First-principles data

According to DFT-r2SCAN, the cubic double perovskite Ba<sub>2</sub>YNbO<sub>6</sub> (111) surface (outermost layer half a plane of Y, subsurface BaO<sub>3</sub>) has an outward relaxation of surface Y atoms relative to the slab center of -0.19 Å.

According to r2SCAN with HSE06 band edges, the Si vacancy in chalcopyrite MgSiP<sub>2</sub> (in the growth environment that most promotes this defect) has a formation energy with the Fermi level at midgap of 2.66 eV.